gas-phase dissociation OsMe3⁺ → OsMe2 + CH3⁺ by ωB97M-V//ωB97X-D3(BJ) (remark: not checked against measurements) => reaction energy for dissociation at 0 K 5.18 eV
gas-phase dissociation SiMe2(nBu)⁺ → SiMe(nBu) + CH3⁺ by ωB97M-V//ωB97X-D3(BJ) (remark: not checked against measurements) => reaction energy for dissociation at 0 K 6.74 eV
gas-phase dissociation Me2S2⁺ → CH3SS + CH3⁺, parent molecule: dimethyl disulfide by ωB97M-V//ωB97X-D3(BJ) (remark: not checked against measurements) => reaction energy for dissociation at 0 K 4.25 eV
gas-phase dissociation Zr(NH2)2(NMe2)⁻ → Zr(NH2)2⁻ + NMe2 by ωB97M-V//ωB97X-D3(BJ) (remark: not checked against measurements) => reaction energy for dissociation at 0 K 3.56 eV
CO⁺ formation by elimination of neutral Mo(C2H4)(CO)3 from gas-phase Mo(C2H4)(CO)4⁺ by ωB97M-V//ωB97X-D3(BJ) (remark: not checked against measurements; far from the other functionals) => reaction energy for dissociation at 0 K 8.31 eV
Cl atom loss from gas-phase VOCl2⁻ to give VOCl⁻ by ωB97M-V//ωB97X-D3(BJ) (remark: not checked against measurements) => reaction energy for dissociation at 0 K 5.19 eV
gas-phase dissociation CuCp(OH2)⁺ (rearranged) → CuCp⁺ + H2O by ωB97M-V//ωB97X-D3(BJ) (remark: not checked against measurements) => reaction energy for dissociation at 0 K 1.52 eV
gas-phase dissociation MoO2(NEt2)⁺ → MoO(NEt2)⁺ (rearranged) + O by ωB97M-V//ωB97X-D3(BJ) (remark: not checked against measurements) => reaction energy for dissociation at 0 K 5.19 eV
gas-phase dissociation Ir(Me-amd)(CO)2⁻ → Ir(CO)2⁻ + Me-amd, Me-amd: N,N'-dimethylacetamidinato by ωB97M-V//ωB97X-D3(BJ) (remark: not checked against measurements) => reaction energy for dissociation at 0 K 2.60 eV
Se(NH2) + H⁺ dissociation channel of isolated SeH(NH2)⁺ by ωB97M-V//ωB97X-D3(BJ) (remark: not checked against measurements) => reaction energy for dissociation at 0 K 7.84 eV
SnF2Cl⁺ → SnF2⁺ + Cl (gas phase) by ωB97M-V//ωB97X-D3(BJ) (remark: not checked against measurements) => reaction energy for dissociation at 0 K 3.09 eV
the gas-phase dissociation SiPhCl2⁻ → SiPhCl⁻ + Cl by ωB97M-V//ωB97X-D3(BJ) (remark: not checked against measurements) => reaction energy for dissociation at 0 K 4.50 eV
O atom loss from gas-phase NbO(OH)2⁻ to give Nb(OH)2⁻ by ωB97M-V//ωB97X-D3(BJ) (remark: not checked against measurements) => reaction energy for dissociation at 0 K 7.65 eV
F atom loss from gas-phase ClF4⁻ to give ClF3⁻ by ωB97M-V//ωB97X-D3(BJ) (remark: not checked against measurements) => reaction energy for dissociation at 0 K 2.34 eV
gas-phase dissociation NHSiMe3⁻ → (CH3)2SiNH⁻ + CH3, parent molecule: trimethylsilylaminyl radical by ωB97M-V//ωB97X-D3(BJ) (remark: not checked against measurements) => reaction energy for dissociation at 0 K 3.61 eV
SnCl + H⁺ dissociation channel of the isolated, rearranged SnHCl⁺ ion by ωB97M-V//ωB97X-D3(BJ) (remark: not checked against measurements) => reaction energy for dissociation at 0 K 7.47 eV
the gas-phase dissociation SiCl(OMe)3⁺ → Si(OMe)3 + Cl⁺ by ωB97M-V//ωB97X-D3(BJ) (remark: not checked against measurements) => reaction energy for dissociation at 0 K 8.29 eV
gas-phase dissociation Ir(C5Me5)(CO)2⁻ → Ir(CO)2⁻ + C5Me5 by ωB97M-V//ωB97X-D3(BJ) (remark: not checked against measurements; the ion is at best metastable; a dipole-bound anion wouldn't show in this basis) => reaction energy for dissociation at 0 K 2.35 eV
loss of a neutral F atom from gaseous CrF⁻ to give Cr⁻ by ωB97M-V//ωB97X-D3(BJ) (remark: not checked against measurements) => reaction energy for dissociation at 0 K 5.32 eV
anion dissociation (TaCl4I⁻ → TaCl3I + Cl⁻, gas phase) by ωB97M-V//ωB97X-D3(BJ) (remark: not checked against measurements) => reaction energy for dissociation at 0 K 2.80 eV
gas-phase dissociation CoCp(CO)(N2)⁺ → CoCp(N2)⁺ + CO by ωB97M-V//ωB97X-D3(BJ) (remark: not checked against measurements; far from the other functionals; the double hybrid and the other functionals disagree) => reaction energy for dissociation at 0 K 1.21 eV
Cl atom loss from gas-phase VOCl⁻ to give VO⁻ by ωB97M-V//ωB97X-D3(BJ) (remark: not checked against measurements) => reaction energy for dissociation at 0 K 5.09 eV
gas-phase dissociation SiMeI2⁻ → SiMeI + I⁻ by ωB97M-V//ωB97X-D3(BJ) (remark: not checked against measurements) => reaction energy for dissociation at 0 K 1.54 eV
gas-phase dissociation IrCp(CO)(PF3)⁻ → IrCp(CO) + PF3⁻ by ωB97M-V//ωB97X-D3(BJ) (remark: not checked against measurements; a ground state's spin is unsure) => reaction energy for dissociation at 0 K 3.60 eV
the gas-phase dissociation SnH3(OH)⁻ → SnH3⁻ + OH by ωB97M-V//ωB97X-D3(BJ) (remark: not checked against measurements; the ion is at best metastable) => reaction energy for dissociation at 0 K 1.88 eV
the gas-phase dissociation Mo(NtBu)2(OH)2⁻ → Mo(NtBu)2(OH) + OH⁻ by ωB97M-V//ωB97X-D3(BJ) (remark: not checked against measurements) => reaction energy for dissociation at 0 K 3.45 eV
the gas-phase dissociation FeBr⁺ → Fe⁺ + Br by ωB97M-V//ωB97X-D3(BJ) (remark: not checked against measurements; includes a large, rough spin-orbit shift; a ground state's spin is unsure) => reaction energy for dissociation at 0 K 3.02 eV
PCl2(SH)⁻(g) → PCl2⁻(g) + SH(g) by ωB97M-V//ωB97X-D3(BJ) (remark: not checked against measurements) => reaction energy for dissociation at 0 K 2.39 eV
F atom loss from gas-phase RhF(NH2)⁻ to give Rh(NH2)⁻ by ωB97M-V//ωB97X-D3(BJ) (remark: not checked against measurements; spin-contaminated) => reaction energy for dissociation at 0 K 5.47 eV
FeCl2 + Cl⁺ dissociation channel of isolated FeCl3⁺ by ωB97M-V//ωB97X-D3(BJ) (remark: not checked against measurements; a ground state's spin is unsure; spin-contaminated) => reaction energy for dissociation at 0 K 3.95 eV
gas-phase dissociation SeMe(vinyl)⁺ → SeMe⁺ + C2H3 by ωB97M-V//ωB97X-D3(BJ) (remark: not checked against measurements) => reaction energy for dissociation at 0 K 3.91 eV
the gas-phase dissociation VO(OiPr)⁺ → V(OiPr)⁺ + O by ωB97M-V//ωB97X-D3(BJ) (remark: not checked against measurements; unsure, as CCSD(T) disagrees) => reaction energy for dissociation at 0 K 5.02 eV